Crystal; Symmetry; Theory; Remark; Net magnetic moment [μB per atom]
Ni3GeS5; R-3m; r2SCAN+rVV10; the magnetic order is undecided; 0.1
Y2TaTe5; P-1; r2SCAN+rVV10; the magnetic order is undecided; 0.0
ZnYAsO; R-3m; r2SCAN+rVV10; -; 0.0
InZn2N; Pmc2_1; r2SCAN; -; 0.0
Bi2CrS4; P-1; r2SCAN+rVV10; the magnetic order is undecided; 0.0
SnNiTe; P2_13; r2SCAN; -; 0.0
Be2Co; I4/mmm; r2SCAN; -; 0.0
InMg3Sr; C2/m; r2SCAN; -; 0.0
Ba3Ru2P4; Aem2; r2SCAN; -; 0.0
MnP2; Pnnm; r2SCAN; -; 0.0
Ag2PtMoTe6; P-31m; r2SCAN+rVV10; -; 0.0
Zn3O2S; P4_2/mnm; r2SCAN+rVV10; -; 0.0
NbAuMnS4; P3m1; r2SCAN+rVV10; the magnetic order is undecided; 0.5
ScMg3N3; P-31m; r2SCAN; -; 0.0
CuCdSi3As5; Fdd2; r2SCAN+rVV10; -; 0.0
WNi2O6; Pbcn; r2SCAN+U; the magnetic order is undecided; 0.4
Ru3Fe; Pm-3m; r2SCAN; -; 0.0
Ag3CuNi; Pbcm; r2SCAN; the magnetic order is undecided; 0.1
B20 CoSi; P213; revTPSS; -; 0.0
Sb2Se3; P31m; optB86b-vdW; -; 0.0
CaBi2SnO8; C2/m; r2SCAN; -; 0.0
MgFeGe; Pnnm; r2SCAN; -; 0.0
GaAg3SrSe4; C2/c; r2SCAN; -; 0.0
BiSb2Se5; P2/c; r2SCAN+rVV10; -; 0.0
Pt4Ni3; R3; r2SCAN; -; 0.6
NiLa2O5; Cm; r2SCAN+U; the magnetic order is undecided; 0.1
Bi3Ni3Ti2; Cm; r2SCAN+rVV10; -; 0.0
Sc3BSe6; P-3; r2SCAN+rVV10; -; 0.0
Ni4Fe4N; I4/mmm; r2SCAN; -; 1.5
Mo2MgCuN3; R-3m; r2SCAN; -; 0.0
Zr3C; R-3c; r2SCAN; -; 0.0
R-MnO2; -; r2SCAN+U; -; 0.0